Simulation summary

- W (wolfram) in Im$\bar{3}$m, cubic, W-site Pb at the energy barrier top for 1/2[1$\bar{1}$1] shear on (110): RPBE on r2SCAN geometries (remark: not checked against measurements) segregation energy (on the site nearest the fault plane, negative if bound) -1.192 eV
- the reaction NH2* + O* → NH* + OH* on Al-terminated Al3Ti(110): RPBE//rev-vdW-DF2 (remark: not checked against measurements) reaction energy (each species adsorbed separately) 0.55 eV